When the orthorhombic Cu₂SiSeTe₂(010) surface in Cmc2₁ (film thickness 3.5 Å) is calculated with DFT (r2SCAN), the surface formation energy is 0.3 J/m².